First-principles data

Mo randomly substituted for Ir in Ir in Fm-3m, cubic (2.9 defects per 100 lattice sites) was studied in PBEsol, where its typical nearest-neighbor distance d(Mo–Mo) equals 4.50 Å, its typical separation of Mo from its nearest Ir neighbour equals 2.68 Å and its typical nearest-neighbor distance d(Ir–Ir) equals 2.70 Å. Within PBEsol, Mo randomly substituted for Ni in NiSi in Pnma, orthorhombic (defect-to-lattice-site ratio 6.2:100, corresponding to 12% of the nickel positions) (remark: a cell changed shape, which a film might not allow) is found to have a typical nearest-neighbor distance d(Mo–Mo) of 3.45 Å, a typical separation of Mo from its nearest Ni neighbour of 2.70 Å, a typical separation of Mo from its nearest Si neighbour of 2.40 Å, a typical nearest-neighbor distance d(Ni–Ni) of 2.65 Å, a typical separation of Ni from its nearest Si neighbour of 2.28 Å and a typical nearest-neighbor distance d(Si–Si) of 2.59 Å.